HSE06 hybrid DFT predicts that GaCrSiO5 (Pnma) has a theoretical minimum direct band gap of 4.98 eV.
a hydrogen-like model (on r²SCAN's band mass) predicts that Ag vacancy in AgAu2Sc2InO6 (C2/m) (remark: a hydrogen-like estimate) has an acceptor transition level relative to the valence band maximum of 0.12 eV and a deepest defect transition level, from the nearer of the VBM and CBM of 0.12 eV.
r2SCAN meta-GGA gives Sc3SrS4 (R-3m) a density of 3.71 g/cm³, an E_compound − E_competing phases of 63 meV atom⁻¹, an energy of cohesion of 5.36 eV/atom and a N(EF) of 0.45 per eV per atom.
r2SCAN meta-GGA predicts that Ti8AgP4S8 (R-3m) has a compression modulus of 58 GPa.
HSE06 hybrid DFT gives Cd2SnO4 (Pbam) a theoretical E_gap of 2.0 eV.
r2SCAN meta-GGA predicts that GdBiV5O14(PO4) (P1) has a volume per atom of 15 Å3/atom.
r2SCAN meta-GGA predicts that CeCmO4 (P4/nmm) has a modulus of rigidity of 53 GPa and an elastic modulus (E) of 145 GPa.
r2SCAN meta-GGA predicts that CaY4Pt3 (I4/mcm) has a modulus of rigidity of 18 GPa and an elastic modulus (E) of 50 GPa.
r2SCAN meta-GGA predicts that HfTi2O (Cmmm) has a compression modulus of 161 GPa.
r2SCAN meta-GGA predicts that the (001) surface of Ni3Ru2Al6 (Immm) (no spin) has a surface formation energy of 2.1 J/m².
r2SCAN meta-GGA gives Ta3CsO6 (P6_3/mcm) a density of 7.47 g/cm³, an E_compound − E_competing phases of 146 meV atom⁻¹ and an energy of cohesion of 6.79 eV/atom.
r2SCAN meta-GGA predicts that hexagonal NbB2 has an area-weighted mean surface energy from the Wulff construction of 1.80 J/m², a Wulff shape flatness of 1.04, an elongation ratio of the Wulff shape of 1, a particle sphericity from the Wulff construction of 0.88 and an energy of formation of a 5 nm nanocrystal of -0.618 eV/atom.
DD-r²SCANH predicts that pyrochlore Sn2Er2O7 (remark: 4f levels left out) has a theoretical E_gap of 5.7 eV.
r2SCAN meta-GGA gives AuCu2O3 (P2/m) (remark: the magnetic order is undecided) a net magnetization of 0.2 Bohr magnetons per atom.
r²SCAN+U gives InMn7Ag7NdF48 (P1) a volume per atom of 13 Å3/atom.
r²SCANh predicts that TiZn6Cu12Si5Te12S12 (C2) has a theoretical E_gap of 1.5 eV.
HSE06 hybrid DFT gives chalcopyrite BeSiAs2 a net magnetization of 0.0 Bohr magnetons per atom.
r2SCAN meta-GGA gives the (001) facet of double perovskite WCa3O6 (remark: from the mean of two faces 0.9 eV apart; about 1.6 eV less on a face of like energy) an E_vac − E_CBM (semilocal DFT) of 2.10 eV and an E_vac − E_VBM (semilocal DFT) of 5.78 eV.
r2SCAN meta-GGA gives ScAlB4 (P6/mmm) a density of 3.48 g/cm³, an energy of cohesion of 5.88 eV/atom and a N(EF) of 0.177 per eV per atom.
r²SCAN+rVV10 predicts that WTeSe (P-6m2) has a formation enthalpy of -0.3 eV/atom.
r²SCAN+rVV10 gives Al2Mg2Ca3Li2N6 (P2_1/c) a net magnetization of 0.0 Bohr magnetons per atom.
HSE06 hybrid DFT predicts that CuIn2Al2F15 (P-1) has a theoretical band-gap energy (incl. SOC) of 3.74 eV.
a fit to the RPA's screening (on r²SCAN's bands) gives Ag2Sr2SeSF2 (P4/nmm) a screening parameter of 1.33 Å⁻¹.
r²SCAN+rVV10 gives Nb40Rb2Sb11Te4I2 (Imm2) a volume per atom of 22 Å3/atom.